Simulation summary

According to r2SCAN+rVV10, AgSn2SbSe4 (space group P2/m) has a band centre from the Fermi level (filled shells, Sb 5s) of -9.09 eV, an electrons per atom (filled shells, Sb 5p) of 2.5, an electrons per atom (filled shells, Se 4p) of 4.5 and a band centre from the Fermi level (filled shells, Se 4p) of -3.49 eV.